Calculated properties

## monoclinic LaIn2AlS6 (space group C2/c)
r2SCAN+rVV10 results
hole mass (at 12° from the normal to the bc plane): 0.84 m_e
hole mass (along b): 2.2 m_e
hole mass (at 12° from c): 3.1 m_e